First-principles data

compound  symmetry  case  functional  density of electronic states g(E) within roughly 0.2 eV on either side of the Fermi level [states/eV per atom]  strain energy [meV per atom]  ⟨σ∥⟩ (tension positive) [GPa]
Ni4AgCuSn2  R-3m  under biaxial strain of +1.6% in the (0001) plane, other dimensions fixed  DFT-PBE  0.586  7.114  4.859